Simulation summary

crystal	space group	functional	result
Li2Mn(SO4)2·2H2O	P21/c, monoclinic	r²SCAN+U+rVV10	mean Bader basin volume (Li) 3.2 Å³; mean Bader basin volume (Mn) 10.1 Å³; mean Bader basin volume (H) 1.5 Å³; mean Bader basin volume (S) 3.5 Å³; mean Bader basin volume (O) 15.9 Å³
CaYAgZn	P4mm	r2SCAN meta-GGA	elastic constant (C11) 77.7 GPa; elastic constant (C12) 37.0 GPa; elastic constant (C13) 33.7 GPa; elastic constant (C33) 82.7 GPa; elastic constant (C44) 29.5 GPa; elastic constant (C66) 30.7 GPa